rev-vdW-DF2 run on HfPtSi in F-43m, +3% uniaxial strain along [001] finished: calculated direct band gap = 2.018 eV
GGA-PBEsol run on Ge₂Bi₂Te₅ in Cm, monoclinic, (001) plane strained biaxially by -2.4%, remaining dimensions unchanged (remark: doubtful: the k-points may have missed a band edge, or a crossing of bands) finished: calculated direct band gap = 0.306 eV
GW (G0W0 from PBEsol) run on Ga₂SeS in P-6m2, hexagonal finished: calculated direct band gap = 1.931 eV
PBE0@PBE run on Al₁₂Sb₃PAs₈ in Cm, monoclinic, ε_biax = +1.5% in the (001) plane finished: calculated direct band gap = 2.628 eV
PW91 run on MgAlSe₂I in P2/m, monoclinic finished: calculated direct band gap = 1.434 eV
PBE0 run on ZrO2 in P42/nmc finished: calculated direct band gap = 6.581 eV; vs observed: ZrO2 (tetragonal, P42/nmc): smallest direct gap 5.87 eV (film, nanostructure, 5 nm layers in Al2O3 nanolaminate, Al2O3 absorption subtracted, optical transmission and reflection)
GW (G0W0 from PBE) run on Na₄SSe in P4/mmm, tetragonal, ε_biax = +1% in the (001) plane finished: calculated direct band gap = 3.857 eV
PBE+D3(BJ) run on rhombohedral molybdenum disulfide, at a pressure of 0.5 GPa finished: calculated direct band gap = 1.798 eV